Computed values

Crystal  Space group  System  Theory  Remark  Result
pristine W(110)  -  reaction HfCp2Me2 → Hf(C5H5)2Me* + Me* (HfCp2Me2 = bis(cyclopentadienyl)dimethylhafnium) at a full inhibitor layer of acetylacetone (enol) (bound by Hacac → C5H7O2* + ½ H2; 2.7 per nm²), less one molecule per cell,, in-plane cell area 1.48 nm², pressure of the gas 10 Pa  transition-state theory on optB88-vdW//r2SCAN+rVV10  not checked against measurements; no saddle was found; the products lie above the transition state; with estimated vibrations  log10(forward TOF / s⁻¹) at 250 °C, without the back reaction 4.0
trigonal tellurium  P3<sub>1</sub>21, no. 152  oxygen on a lattice site (OTe)  r2SCAN+rVV10  -  nearest-neighbor O-Te distance (charge state 0) 2.03 Å; O off-site displacement, q = 0 1.04 Å; nearest-neighbor O-Te distance (charge state -2) 1.91 Å; O off-site displacement, q = -2 1.19 Å
a-InGaZnO (In:Ga:Zn = 2:1:2)  -  Zn atom (bonded to 4 O at 1.91 to 2.07 Å), quenched structure 1, no defects  HSE06 on r2SCAN geometries  such values missed their lab check; a learned potential made the glass  zinc-67 quadrupolar coupling C_Q 21.3 MHz
amorphous SiO<sub>2</sub> film surface with an areal OH density of 4.1/nm²  -  reaction [C2H3O2]* + RuCp2 → C5H5* + [C2H3O2]Ru(C5H5) (RuCp2 = bis(cyclopentadienyl)ruthenium) at a full inhibitor layer of acetic acid (bound by AcOH + OH* → C2H3O2* + H2O; 3.4 per nm²), less one molecule per cell,, lateral cell area: 1.45 nm²  ωB97M-V//r2SCAN+rVV10  not checked against measurements; from a constrained structure, not a true saddle; one patch of a glass that a learned potential made; the slab has a lower form  transition-state energy relative to the separated reactants 2.58 eV; E<sub>a</sub> from the adsorbed state 3.27 eV
stack of MoSe2, MoSe2 and WSe2 (bottom to top) in AbA BcB CbC stacking  -  stacking sequence read from the bottom up, capital letters denote anions, lattice-matched by strain  optB86b-vdW  not checked against measurements  a 3.293 Å; interlayer E<sub>bind</sub> (per interface) 25.18 meV/Å²; potential step (top vacuum minus bottom vacuum) -13.2 mV; 2D sheet polarization normal to the plane (positive toward the top) -0.117 pC/m
GaN(10-10), with one NH2 on each top Ga and one H on each top N  -  band of the antisymmetric Ga-N stretch of NH bonded to three Ga (mixed with the skeletal bend at NH bonded to three Ga; skeletal bend at Ga bonded to four N; 11 modes per cell), 1.0 nm² cell  rev-vdW-DF2  -  avg. bond length (stretching bonds) 1.954 Å
cubic diindium trioxide  -  silicon–vacancy defect pair (SiIn–VIn), in the lowest-lying minimum on its diffusion path  PBEsol  a rival form or path lies close; not checked against measurements  lowest of the three principal elastic dipole components, charge -2, Fermi level pinned to the VBM (positive = lattice dilation) -10.4 eV; middle principal elastic dipole moment at charge -2, Fermi level at VBM (sign convention: positive expands the crystal) -1.0 eV; largest principal value of the elastic dipole tensor in charge state -2 with the Fermi level at the VBM (positive for lattice expansion) 8.6 eV
aqueous half-reaction [Cu(C4H5NO4)(H2O)3] + e⁻ ⇌ [Cu(C4H5NO4)(H2O)]⁻ + 2 H2O  -  ligand, in any protonation state: iminodiacetate  ωB97M-V/SMD//B3LYP-D4 with no outer waters and a literature proton hydration energy  this method missed its lab check; the method's mean absolute error on like measurements is 0.49 V  standard electrode potential vs SHE -0.19 V
pristine Cu(111)  -  one impact of a neutral 25 eV Ne atom, θ<sub>i</sub> = 0° from the normal, aim point 0.1 Å off the topmost Cu, impact parameter b = 0.10 Å (top Cu) and 1.36 Å (Cu, 2.1 Å deep), T<sub>slab</sub> = 0 K, depth = 0 at the topmost host atom, positive downward  r2SCAN molecular dynamics  the pseudopotentials make the closest collision's repulsion too low; one trajectory, not a mean  net potential-energy increase ΔE<sub>p</sub> after 30.9 fs 4.43 eV; net potential-energy increase ΔE<sub>p</sub> after 38.2 fs 8.92 eV; net potential-energy increase ΔE<sub>p</sub> after 45.5 fs 7.07 eV; net potential-energy increase ΔE<sub>p</sub> after 87.6 fs 9.02 eV; net potential-energy increase ΔE<sub>p</sub> after 169.9 fs 8.12 eV
4H-carborundum  -  magnesium–oxygen defect pair (Mg<sub>Si</sub>–O<sub>i</sub>), 4H polytype, charge 0, Cs symmetry, local vibrational mode: the only one, mainly a stretch of C-O  RPBE at r2SCAN's lattice  -  wave number within the harmonic approximation 1280 cm-1
aluminium antimonide  F-43m, no. 216  antimony-site phosphorus (PSb), neutral point defects, number density 1·10²⁰ cm⁻³  PBEsol (partly with r2SCAN force constants) + T-matrix and Boltzmann transport  the same calculation in r2SCAN missed its lab check  average phonon-defect scattering rate at 0.5 THz due to force-constant changes only 0.0078 ns⁻¹; average phonon-defect scattering rate at 1 THz due to force-constant changes only 0.22 ns⁻¹; average phonon-defect scattering rate at 1.5 THz due to force-constant changes only 4.8 ns⁻¹; average phonon-defect scattering rate at 2 THz due to force-constant changes only 34 ns⁻¹; average phonon-defect scattering rate at 3 THz due to force-constant changes only 44 ns⁻¹
H-occupied O vacancy in amorphous Ga-Zn oxide with Ga:Zn = 1:5  -  site-averaged, Fermi level at the conduction band minimum (n-type limit), ½O<sub>2</sub> and ½H<sub>2</sub> references  r²SCAN  a learned potential made the glass; not checked against measurements; some of its traps are shallow in r2SCAN, and may ionise in a larger cell  defect formation energy, q = -1 4.66 eV
H-terminated Si(001)-(2×1) with one subsurface Ge atom directly below the reaction site  -  reaction H* + H* → H2(g) (recombinative desorption) at neighbouring atoms of two dimers in one row (Si-H and Si-H), 2.36 nm² slab cell  HSE06-D3(BJ)//r2SCAN+rVV10  r2SCAN+rVV10 missed its lab check on barriers  activation energy 2.30 eV; E<sub>a</sub>,rev (from adsorbed products) 0.04 eV; energetic span of the reaction path, desorption included (largest rise from any state to a later one) 2.34 eV
native copper oxide modeled as Cu<sub>2</sub>O(100) with 5.6 bridging OH nm⁻²  -  HfCl4 adsorbed on a full inhibitor layer of acetylacetone (enol) (bound by Hacac + OH* → C5H7O2* + H2O; 2.8 per nm²), in-plane cell area 1.43 nm², pressure of the gas 10 Pa  transition-state theory on optB88-vdW//r2SCAN+rVV10  not checked against measurements; with estimated vibrations  lg θ<sub>eq</sub> for molecular adsorption at 250 °C, with no reactions considered -9.1
gas-phase dissociation AlH2(OEt)⁺ → AlH(OEt)⁺ + H  -  -  ωB97M-V//ωB97X-D3(BJ)  not checked against measurements  reaction energy for dissociation at 0 K 0.70 eV
gaseous SnMe2I  -  name: iododimethyltin  ωB97M-V//ωB97X-D3(BJ)  -  Sn 5p character of the orbital vacated on vertical ionization 47 %; Sn 5s character of the orbital vacated on vertical ionization 16 %; I 5p character of the orbital vacated on vertical ionization 15 %; C 2p character of the orbital vacated on vertical ionization 13 %; H 1s character of the orbital vacated on vertical ionization 4 %; r<sub>rms</sub> (ionized orbital, vertical ionization) 2.1 Å
gas-phase reaction cyclo[CH2CH2CH2CH2CHCH] → cyclo[CH2CH2CHCH2CHCH] + H  -  -  a collision-limit estimate on ωB97M(2)//PBE0-D3(BJ) with Lindemann falloff  not checked against measurements  log10 of the upper limit to the rate constant in s⁻¹ at 300 °C in 100 Pa of N<sub>2</sub> -20.2
tetragonal Hf<sub>0.5</sub>Zr<sub>0.5</sub>O<sub>2</sub> in P42/nmc with Gd at 12.5% and Ge at 6.25% of the cation sites and O vacancies at 3.12% of the O sites for charge neutrality  -  stress-free, Hf<sub>13</sub>Zr<sub>13</sub>Gd<sub>4</sub>Ge<sub>2</sub>O<sub>62</sub> SQS supercell, one configuration  LDA  the same calculation in r2SCAN+rVV10 missed its lab check  ΔE relative to the polar Pca2_1 phase -54.2 meV per formula unit
amorphous In-Ga oxide (In:Ga = 1:1)  -  Ga atom (with a share of the trapped electrons; neighbours O at 1.84 and 1.86 Å; nearest metal In at 2.76 Å; 2.09 Å from the defect) at an O vacancy holding one H (charge -1; as H on metal; the missing O was bonded to 1 In and 2 Ga; nearest metals Ga at 1.9 Å, Ga at 2.1 Å, In at 2.2 Å, In at 3.5 Å and Ga at 3.7 Å)  HSE06 ΔSCF on r2SCAN geometries  not checked against measurements; a learned potential made the glass; metals trap two of the electrons, and in HSE06 such forms are almost never as stable as charge +1; without the cell's charged background, about 0.2 eV higher per unit of positive charge  Ga 2p core-level binding energy shift relative to the Ga average in the defect-free film -0.42 eV
free-standing (101) slab of polar orthorhombic (Pca21) HfO<sub>2</sub> with 6 cation layers  -  without surface passivation, polar axis along [001]  r2SCAN+rVV10  not checked against measurements; includes the effect of the field from its faces' net charge; it may have no barrier to the lower form; only metastable  surface excess energy per unit area relative to the parent crystal, averaged over both sides 2.344 J/m²; ΔE vs. bulk monoclinic (P21/c) 932.1 meV per cation; relative energy (vs. this slab's lowest-energy structure found) 32 meV per cation
oxidative addition Ru(CH<sub>2</sub>CHCHCH<sub>2</sub>)(CO)<sub>2</sub>(g) + HCl(g) → RuH(CH<sub>2</sub>CHCHCH<sub>2</sub>)Cl(CO)<sub>2</sub>(g)  -  -  r2SCAN-D4//ωB97X-D3(BJ)  the same calculation in ωB97M-V missed its lab check on activation energies; part of the path wasn't followed, so the barrier may be higher  H(TS) − H(separated reactants) at 298 K on the singlet (S = 0) surface -29.4 kJ/mol
dissociation of adsorbed SiH<sub>2</sub>OCH<sub>3</sub> into adsorbed CH<sub>3</sub>O and SiH<sub>2</sub> on Si-terminated ZrSi<sub>2</sub>(021) (lattice parameters c < a < b)  -  -  harmonic transition-state theory on RPBE//rev-vdW-DF2  -  log10 of the rate constant of the forward reaction in s⁻¹ at 200 °C 4.6; log10 of the rate constant of the forward reaction in s⁻¹ at 300 °C 6.0; log10 of the rate constant of the forward reaction in s⁻¹ at 400 °C 7.0; lg(k<sub>rev</sub>/s⁻¹) at 300 °C, site-normalised, unit coverages 2.6
rhodium aluminide  Pm-3m, no. 221  free-standing (100) nanofilm (thickness 0.45 nm), 3 atomic planes thick, aluminum outermost on each side  PBEsol on rescaled r2SCAN geometries  the relaxation wasn't fully converged; functionals differ widely on its moments  Fermi-level DOS per atom 1.16 states/(eV atom)
gaseous Al(tBu)  -  name: (tert-butyl)aluminium  ωB97X-D3(BJ)  -  Hirshfeld charge on Al 0.21 e; q<sub>Hirshfeld</sub>(tBu) -0.21 e
isolated neutral H–P atom pair  -  b = 0 trajectory on the lowest electronic state found, as a function of relative translational energy  scalar-relativistic MP2  not checked against measurements  distance of closest approach r<sub>0</sub> at E = 1 eV 0.999 Å; distance of closest approach r<sub>0</sub> at E = 3 eV 0.936 Å; distance of closest approach r<sub>0</sub> at E = 10 eV 0.804 Å; distance of closest approach r<sub>0</sub> at E = 30 eV 0.629 Å; distance of closest approach r<sub>0</sub> at E = 100 eV 0.4017 Å; distance of closest approach r<sub>0</sub> at E = 300 eV 0.2281 Å
GaN in the flat-layer P6_3/mmc-type hexagonal structure (planarity imposed), 8.33% of cation sites occupied by Gd  -  in-plane lattice fixed to that of wurtzite (0001) at +2% biaxial strain, one Ga<sub>44</sub>Gd<sub>4</sub>N<sub>48</sub> special quasirandom structure  PBEsol  not checked against measurements  ΔE vs. wurtzite film 399.3 meV per formula unit
w-AlN with 6.25% Ge and 2.08% compensating vacancies on the cation sublattice  -  stress-free, Al<sub>44</sub>Ge<sub>3</sub>N<sub>48</sub> SQS supercell, one configuration  r²SCAN  not checked against measurements  a 3.112 Å; c 4.987 Å
diamond cubic Si  Fd-3m  As on Si's site next to B on Si's site, charge 0, atom: B with 3 Si at 2.09 Å and 1 As at 2.19 Å, part of the defect  r2SCAN ΔSCF  such values missed their lab check, which had only other elements; one k-point can split like atoms by about 0.3 eV  B 1s binding energy minus that of boron substituting for silicon in charge state -1 0.96 eV; initial-state term of ΔE<sub>B</sub>(B 1s) (reference: B on the Si site, defect charge -1) 0.98 eV; final-state component of the B 1s CLS (vs. B_Si with q = -1) -0.02 eV
monoclinic zirconium(IV) oxide  P2<sub>1</sub>/c, no. 14  zirconium-site rhodium (RhZr), total magnetic moment 2 μB for q = +1 and 1 μB for q = 0  HSE06  such values missed their lab check  FWHM at 0 K of the luminescence from electron capture by a centre of charge +1 0.50 eV
a-InGaZnO<sub>4</sub> obtained at a quenching rate of 3 K ps⁻¹  -  O atom (bonded to 2 In and 1 Ga; to 2 In, 1 Ga and 1 Zn without the defect; 2.88 Å from the defect) at an O vacancy holding two H (charge +2; as one H on metal and a hydroxyl; the missing O was bonded to 2 In and 1 Ga; nearest metals Ga at 1.9 Å, In at 2.0 Å, In at 2.3 Å, Ga at 3.3 Å and Zn at 3.6 Å)  r²SCAN  such values missed their lab check; a learned potential made the glass  C_Q (e²qQ/h) of ¹⁷O 3.60 MHz; quadrupolar asymmetry parameter η<sub>Q</sub> 0.87
amorphous Ga2O3  -  O atom (bonded to 4 Ga; 3.22 Å from the defect) at interstitial H (charge -1; as a hydroxyl; nearest metals Ga at 2.6 Å, Ga at 2.6 Å, Ga at 2.8 Å, Ga at 2.9 Å and Ga at 3.1 Å)  r²SCAN  such values missed their lab check; a learned potential made the glass; metals trap two of the electrons, and in HSE06 such forms are almost never as stable as charge +1; includes a lasting rearrangement of the glass  C_Q (e²qQ/h) of ¹⁷O -3.62 MHz; quadrupolar asymmetry parameter η<sub>Q</sub> 0.84
Bi_Mo in free-standing monolayer 2H-MoS<sub>2</sub>  -  -  rev-vdW-DF2  not checked against measurements  formation energy when neutral (from solid Bi and bcc Mo) 6.24 eV